First-principles data

- cubic BaSi2, Zr substitutional on Ba, 1 in 8: CAM-B3LYP total magnetic moment per cell 2 Bohr magnetons, maximum local spin moment 1.082 Bohr magnetons